First-principles data

RPBE//rev-vdW-DF2 gives the reaction Ir(C2H4)2(Cp)* + O* → Ir(cyclo[CCHCHCHCH])(C2H4)2* + OH* on Ir(111) precovered with 7.4 O per nm² (1.61 nm² cell) (remark: the clean surface was searched harder than the layer; the clean surface's cell may differ in width) a change in apparent activation energy relative to the clean surface, both measured from the gas phase of 0.81 eV.
RPBE//rev-vdW-DF2 gives the reaction chd* → cyclo[CH2CHCHCHCHCH]* + H* on Ru(0001) precovered with 2.9 tmm per nm² (1.02 nm² cell, chd: 1,3-cyclohexadiene, tmm: trimethylenemethane) (remark: it binds differently on the clean surface) a change in apparent activation energy relative to the clean surface, both measured from the gas phase of 4.17 eV.